Calculated properties

formula  system  method  remark  result
substitutional N on the O site in amorphous In-Zn-O (In:Zn = 1:1)  on the O site with neighbors Zn (1.93 Å), Zn (1.95 Å), In (2.05 Å) and Zn (2.18 Å) in the pristine host  HISS  a learned potential made the glass; not checked against measurements, and a related check on crystals missed; a single hole may be bound too weakly; one site in one model  effective correlation energy U -0.24 eV
H interstitial near the SiO₂/4H-SiC(11̄00) interface  0.9 Å from interface 1 in a-SiO₂, bonded to 1 O for q = +1 and to 1 O for q = -1  HSE06  one site in one model; the H stays a proton, with its electrons on the stack's own atoms; this method missed its lab check  effective correlation energy U (charge 0) -0.05 eV
H_i close to the Si(001)–Si₄O₅N₂ boundary  0.5 Å from interface 2 into the Si, q = +1: bonded to 1 N, q = -1: bonded to 1 Si  TASK  one site in one model; its depth differs with its charge; the same calculation in HSE06 missed its lab check  effective correlation energy U (charge 0) -0.30 eV
O₂_i molecule in a-In-Ga-Zn-O at an In:Ga:Zn atomic ratio of 1:3:6  void-adjacent site, q = 0 geometry: triplet O₂, d(O–Zn) = 2.32 Å, no metal bond on the second O  DD-PBE0  a learned potential made the glass; not checked against measurements, and a related check on crystals missed; one site in one model; includes a lasting rearrangement of the glass  effective correlation energy U 0.50 eV